Calculated properties

V_OH defect (one H inside an O vacancy) in a-In-Ga-Zn-O with In:Ga:Zn = 1:1:2, q = +1, d(H–Zn) = 1.71 Å, d(H–In) = 1.99, 2.45 Å, nearest H···O = 2.61 Å
functional: r²SCAN
remark: a learned potential made the glass; this method's wavenumbers just missed their lab check
harmonic ν_max of H: 1394 cm^-1
QB(H): -0.48 e

interstitial hydrogen in amorphous InGaZnO₄ quenched at 3 K/ps, charge -1, H coordinated by Zn at 1.63 Å and In at 1.83 Å, nearest-neighbour O of H at 2.63 Å
functional: r²SCAN
remark: a learned potential made the glass; this method's wavenumbers just missed their lab check
harmonic ν_max of H: 1788 cm^-1
QB(H): -0.42 e

interstitial H in amorphous In-Ga oxide (In:Ga = 2:1), charge -1, with H bonded to In at 1.85 Å, and 2.54 Å from the nearest O
functional: r²SCAN
remark: a learned potential made the glass; this method's wavenumbers just missed their lab check
harmonic ν_max of H: 1337 cm^-1
QB(H): -0.46 e

H at an O vacancy site in amorphous Ga Zn oxide with Ga and Zn in the atomic ratio 2:1, -1 charge state, H–Ga bond lengths 1.56 Å and 2.05 Å, shortest H···O distance 2.45 Å
functional: r²SCAN
remark: a learned potential made the glass; this method's wavenumbers just missed their lab check
harmonic ν_max of H: 1916 cm^-1
QB(H): -0.44 e

H at an O vacancy site in amorphous In Ga oxide with In and Ga in the atomic ratio 1:2, charge state -1, H bonded to Ga (1.51 Å), closest O 2.56 Å away from H
functional: r²SCAN
remark: a learned potential made the glass; this method's wavenumbers just missed their lab check
harmonic ν_max of H: 2101 cm^-1
QB(H): -0.37 e

H interstitial in amorphous In-Ga-Zn-O (In:Ga:Zn = 1:2:1), q = -1, d(H–Zn) = 1.66, 1.68 Å, d(H–In) = 2.36 Å, nearest H···O = 2.56 Å
functional: r²SCAN
remark: a learned potential made the glass; this method's wavenumbers just missed their lab check
harmonic ν_max of H: 1704 cm^-1
QB(H): -0.46 e

V_OH defect (one H inside an O vacancy) in a-In-Ga-Zn-O with In:Ga:Zn = 3:2:1, charge -1, H coordinated by Ga at 1.57 Å and Zn at 1.88 Å, nearest-neighbour O of H at 2.42 Å
functional: r²SCAN
remark: a learned potential made the glass; this method's wavenumbers just missed their lab check
harmonic ν_max of H: 1908 cm^-1
QB(H): -0.43 e

H interstitial in amorphous In-Ga-Zn-O (In:Ga:Zn = 1:3:6), -1 charge state, H–Zn bond lengths 1.69 Å and 1.70 Å, shortest H···O distance 2.54 Å
functional: r²SCAN
remark: a learned potential made the glass; this method's wavenumbers just missed their lab check
harmonic ν_max of H: 1494 cm^-1
QB(H): -0.45 e

H at an O vacancy site in amorphous Ga Zn oxide with Ga and Zn in the atomic ratio 1:1, charge state -1, H bonded to Ga (1.53 Å), closest O 2.16 Å away from H
functional: r²SCAN
remark: a learned potential made the glass; this method's wavenumbers just missed their lab check
harmonic ν_max of H: 2082 cm^-1
QB(H): -0.35 e

an O vacancy holding one H in amorphous In-Ga oxide (In:Ga = 3:1), charge +1, with H bonded to Ga at 1.63 Å, In at 2.03 Å, and 2.67 Å from the nearest O
functional: r²SCAN
remark: a learned potential made the glass; this method's wavenumbers just missed their lab check
harmonic ν_max of H: 1624 cm^-1
QB(H): -0.46 e

H at an O vacancy site in amorphous In Sn oxide with In and Sn in the atomic ratio 9:1, -1 charge state, H–In bond lengths 1.97 Å and 2.00 Å, shortest H···O distance 2.54 Å
functional: r²SCAN
remark: a learned potential made the glass; this method's wavenumbers just missed their lab check
harmonic ν_max of H: 1336 cm^-1
QB(H): -0.51 e

interstitial hydrogen in amorphous indium zinc oxide (In:Zn = 2:1), -1 charge state, H–In bond lengths 1.87 Å and 1.92 Å, shortest H···O distance 2.59 Å
functional: r²SCAN
remark: a learned potential made the glass; this method's wavenumbers just missed their lab check
harmonic ν_max of H: 1399 cm^-1
QB(H): -0.45 e